r2SCAN gives Pt5Sc3 (space group Cmmm) a reflectance at 450 nm of 50 %, a reflectance at 550 nm of 49 %, a reflectance at 633 nm of 55 % and a reflectance at 650 nm of 56 %.
r2SCAN predicts that IrTi8Si2 (space group C2/m) has a reflectance at 450 nm of 50 %, a reflectance at 550 nm of 53 %, a reflectance at 633 nm of 54 % and a reflectance at 650 nm of 54 %.